Simulation summary

| Compound | Symmetry | Method | Transverse speed of sound in a polycrystal [km/s] | Elastic Debye temperature [K] |
|---|---|---|---|---|
| WRuIrCo | Pmmm | HSE06 | 3.595 | 502.7 |
| KLi2F3 | Immm | AM05 | 3.430 | 498.5 |
| GePt₁₀Sn | P1̄ | PET-OMAD-S (machine-learned potential) | 1.457 | 197.8 |
| FePdScZr | I4/mmm | PET-OMat-S (machine-learned potential) | 2.480 | 322.6 |
| As₂Ca₄Cs₃RbSb₂ | I4mm | SevenNet-0+D3(BJ) (machine-learned potential) | 1.279 | 126.7 |
| AlAsGa₂S₂Se | Cm | PBEsol | 2.503 | 292.8 |
| AsBr₂Cd₃Cl | Pm | r2SCAN | 1.167 | 119.8 |
| AlHf₈Pb₃ | P422 | PBEsol | 2.240 | 264.2 |
| AsB₄P₂Sb | P4̄m2 | HISS | 5.607 | 772.4 |
| I₄KRb₃ | Cmmm | PBEsol | 1.243 | 114.3 |
| Cd₃HgS₂SeTe | Cm | Stillinger-Weber (force field) | 2.156 | 236.4 |
| GaNaO₈Se₂ | C2/m | PBEsol | 2.629 | 365.4 |
| AgAuBaBi₂Ca | C2/m | PET-OMat-S (machine-learned potential) | 1.550 | 164.8 |
| Ca4P2IBr | P2/m | PBEsol+SOC | 2.657 | 291.0 |
| CaHf₃O₈Sr | Cm | SevenNet-l3i5 (machine-learned potential) | 2.681 | 363.1 |
| Nb₂O₈TiV | Immm | HSE06 | 4.593 | 687.2 |